Simulation summary

transition-state theory on rev-vdW-DF2//r²SCAN+rVV10 gives the reaction acetone → acetone* (bound by its C and its O) on amorphous HfO2 surface bearing 6.7 OH groups per nm² (1.19 nm² slab cell, gas phase at 10 Pa) (remark: this method missed its lab check on sticking probabilities; one patch of a glass that a learned potential made; the product can fall back, so it assumes a further step that takes 1 s; with estimated vibrations) a log10 of the net rate per site in s⁻¹, ignoring competing reactions (150 °C) of -11.7, a log10 of the net rate per site in s⁻¹, ignoring competing reactions (250 °C) of -12.4, a log10 of the net rate per site in s⁻¹, ignoring competing reactions (350 °C) of -12.9 and a log10 of the net rate per site in s⁻¹, ignoring competing reactions (450 °C) of -13.2. transition-state theory on rev-vdW-DF2//r²SCAN+rVV10 gives H2 adsorbed on a full inhibitor layer of trimethoxy(propyl)silane (bound by Si(nPr)(OMe)3 + H* → SiC5H13O2* + CH4O; 1.8 per nm²) on TiN(111) capped by 1 ML O in the next-layer N positions, with one in three O bearing H (simulation cell cross-section 1.62 nm²) (remark: r2SCAN+rVV10 missed its lab check on layers' densities and losses) a Arrhenius activation energy of molecular desorption (250 °C) of 0.01 eV, a log10 of the rate constant of molecular desorption in s⁻¹ (150 °C) of 12.8, a log10 of the rate constant of molecular desorption in s⁻¹ (250 °C) of 12.8, a log10 of the rate constant of molecular desorption in s⁻¹ (350 °C) of 12.8 and a log10 of the rate constant of molecular desorption in s⁻¹ (450 °C) of 12.8. r²SCAN+rVV10 gives the reaction O-H* + Cu(dmap)2 → O-Cu(dmap)* + Hdmap (Cu(dmap)2 = bis(1-dimethylamino-2-propoxo)copper) at a full inhibitor layer of (dimethylamino)trimethylsilane (bound by SiMe3(NMe2) + H* → SiC3H9* + C2H7N; 0.7 per nm²) on methylated amorphous SiO2 (a model of SiOCH), with 2.8 Si-CH3 and 1.4 OH per nm² (1.45 nm² cell) (remark: not checked against measurements; one patch of a glass that a learned potential made; the slab may have a lower form) a transition-state energy (relative to the separated reactants) of -0.28 eV, an activation barrier (from the adsorbed state) of 0.60 eV, a shift of the transition-state energy by the inhibitor (inhibited less uninhibited surface, each at its best site) of 0.71 eV, a reaction energy (from the separated reactants to the adsorbed products) of -0.54 eV and a reaction energy (from the separated reactants to the separated products) of 0.72 eV. transition-state theory on rev-vdW-DF2//r²SCAN+rVV10 gives the reaction [C6H6N]* + Si(OH)(OtBu)3 → OH* + [C6H6N]Si(OtBu)3* (Si(OH)(OtBu)3 = tris(tert-butoxy)(hydroxy)silane) at a full inhibitor layer of aniline (bound by aniline → C6H6N* + ½ H2; 2.7 per nm²) on pristine W(110) (1.48 nm² slab cell, gas phase at 10 Pa) (remark: not checked against measurements; an unconfirmed saddle; with estimated vibrations) a Arrhenius activation energy of the reaction from the adsorbed state (250 °C) of 1.51 eV, a log10 of the rate constant of the reaction from the adsorbed state in s⁻¹ (250 °C) of -3.0, a log10 of the reverse rate constant in s⁻¹ (250 °C) of 1.4 and a log10 of the forward rate per site in s⁻¹, ignoring the reverse reaction (250 °C) of -10.5.